Ti3SiC2 [P63/mmc], H trapped at a vacancy of Si, H next to 3 Ti; r²SCAN+rVV10 on rescaled r²SCAN geometries (remark: not checked against measurements); binding energy Eb between the vacancy and the H interstitial (zero-point vibrations omitted, positive if binding is favourable): 1.25 eV; H–vacancy binding energy (relative to interstitial H, positive for attraction, with r2SCAN ZPE correction): 1.17 eV
trisilylamine adsorbed on Si(100)-(2×1), with one F on each dimer atom, coverage 0.85 per nm², reacted: split into Si3NH8F (with F from the surface, unbound) and H (on Si), 1 Si-H bond opened; rev-vdW-DF2//r²SCAN+rVV10 (remark: not checked against measurements; other products may be lower); adsorption energy of the reacted state relative to the gas-phase molecule (negative if exothermic): -1.08 eV
aluminum-doped α-Ga2O3, R-3c, with Al substituting for 1.56% of the Ga atoms (6.5×10²⁰ /cm³), neutral dopants arranged periodically, cell fixed to the undoped r2SCAN cell; r²SCAN (remark: not checked against measurements); direction-averaged linear strain of the lattice at zero stress: -0.066 %; fractional change in the c lattice constant if the supercell were relaxed: -0.049 %; strain normal to the c axis if the cell were allowed to relax: -0.075 %; ratio of linear lattice strain to dopant concentration, ε/N: -1.02 Å³; calculated strain-induced band-gap shift (dopant lattice strain only): 0.023 eV
amorphous oxide with a metal composition of In:Ga:Zn = 1:3:6, O atom (bonded to 2 Ga and 1 Zn; 2.41 Å from the defect) at interstitial H (charge -1; as H on metal; nearest metals Zn at 1.7 Å, Ga at 1.9 Å, Zn at 2.1 Å, Ga at 2.4 Å and Zn at 2.9 Å); LAK on r²SCAN geometries (remark: such values missed their lab check; a learned potential made the glass; usually not the lowest form at this charge); ¹⁷O QCC (C_Q): 4.90 MHz
gas-phase dissociation PtMe2(PMe3)⁻ → PtMe2⁻ + PMe3; ωB97M-V//ωB97X-D3(BJ) (remark: not checked against measurements); E_diss at 0 K: 1.16 eV
initially bare rutile TiO2(110), after replacing 5.2 O per nm² by S, reaction O(surface) + 1/2 S2(g) → S(surface) + 1/2 O2(g), 1.15 nm² surface cell; RPBE//r²SCAN+rVV10 (remark: not checked against measurements; sensitive to the slab's thickness); average reaction energy from zero to this coverage: 2.45 eV
orthorhombic Hf0.5Zr0.5O2(100) on amorphous SiO2, Hf atom (bonded to 6 O at 2.03 to 2.22 Å; 2.1 Å from the defect's centre; 6.4 Å into the orthorhombic Hf0.5Zr0.5O2 from the interface) at an O vacancy (charge 0; 5.9 Å into the orthorhombic Hf0.5Zr0.5O2 from the interface) in a stack; r²SCAN ΔSCF on HSE06 geometries (remark: atoms' shifts narrowly missed their lab check; one small model of the interface; the alloy is an ordered stand-in; the frozen core made Hf's shifts 21% too large in test molecules); Hf 4f BE shift with respect to the mean line of pristine o-Hf0.5Zr0.5O2: -0.61 eV
monoclinic HfO2 [P21/c], Sn on Hf's site next to Ta on Hf's site, net spin 0 μB at charge +1 and 1 μB at charge 0, in a metastable form at charge 0; HSE (remark: one charge is never the lowest (negative U); such values missed their lab check); lattice relaxation energy in charge state +1, starting from the relaxed structure of charge state 0: 0.88 eV; S (q = +1, from the q = 0 geometry): 17; effective phonon energy ħΩ in charge state +1, along the +1/0 configuration coordinate: 42 meV; lattice relaxation energy in charge state 0, starting from the relaxed structure of charge state +1: 0.80 eV; S (q = 0, from the q = +1 geometry): 16; effective phonon energy ħΩ in charge state 0, along the +1/0 configuration coordinate: 40 meV
OOH adsorbed on Ru(0001) precovered with 5.9 C2H5 per nm², 1.02 nm² cell; rev-vdW-DF2 (remark: an adsorbed state may be short-lived); minimum adsorbate–surface O–Ru distance: 1.96 Å; r(O–O) within the adsorbate: 1.52 Å; intramolecular O–H bond length of the adsorbed species: 0.98 Å
gas-phase dissociative electron attachment e⁻ + Cu(MeCp)2 → Cu(MeCp)⁻ + MeCp; ωB97M-V//ωB97X-D3(BJ) (remark: not checked against measurements); thermodynamic threshold energy at 0 K: 1.25 eV
bilayer of GaSe-type Ga2SSe (S-Ga-Ga-Se from the bottom) on ZrS2 in AbC BccB stacking, site letters run upward, cations lowercase and anions uppercase, layers constrained to equal in-plane lattice constants; HSE06-D3(BJ) on r²SCAN+rVV10 geometries (remark: not checked against measurements; sensitive to the layer spacing, which this method didn't relax); energy relative to AbC AbbA stacking: 20.69 meV per unit cell
gaseous GaCl2(hmds), name: (bis(trimethylsilyl)amido)dichlorogallium; ωB97M-V//ωB97X-D3(BJ); vertical IE: 9.02 eV
amorphous indium-gallium oxide (1:2 In:Ga), Ga atom (bonded to 4 O; 2.76 Å from the defect) at an O vacancy (charge +2; the missing O was bonded to 2 Ga; nearest metals Ga at 1.9 Å, Ga at 2.7 Å, Ga at 2.8 Å, In at 2.8 Å and Ga at 3.1 Å); HSE06 on r²SCAN geometries (remark: such values missed their lab check; a learned potential made the glass); ⁷¹Ga C_Q: 26.6 MHz
metal-insulator-metal stack of amorphous HfO2 and amorphous SiO2 with TiN(001) electrodes (oxygen excess of 1.7 nm⁻²), N atom (bonded to 6 Ti at 2.09 to 2.17 Å; 2.9 Å from the defect's centre; 2.1 Å into the electrode from the electrode's outer plane against the amorphous HfO2) at O on N's site (in the electrode's outer plane against the amorphous HfO2) in a stack; r²SCAN (remark: one small model of the interface; the stack has a lower, rebuilt form); Bader charge on N in the ground state: -1.83 e
pristine NiSi(010) in the Pnma setting with b as the smallest lattice parameter, surface Si atom (bonded to 4 Ni and Si, and to O of the adsorbate; 0.1 Å above the adsorbate-free surface's top heavy atom; one of 3 alike) beside intact adsorbed Ti(OMe)4, adsorption density 0.89 nm⁻²; RPBE ΔSCF on r²SCAN+rVV10 geometries (remark: its lab check passed, but had no case like this; the thin slab distorts; the surface is metastable, as it has a lower form; partly dissociated, with a bond stretched by over 18%); BE(Si 2p3/2) relative to the Fermi edge with single-line experimental calibration: 100.07 eV; Si 2p3/2 binding energy shift relative to the substrate peak: 0.40 eV
β-Ga2O3 [C2/m, No. 12], cobalt substitutional on gallium, Ga site with O coordination number 6 and average bond distance 2.00 Å, supercell moment 2 μB for charge 0, 3 μB for charge -1, metastable atomic arrangement for charge 0; HSE (remark: a lower electronic state was found); charge-state transition level (1-/0) referenced to the VBM: 2.17 eV; charge-state transition level (1-/0) under the CBM: 2.04 eV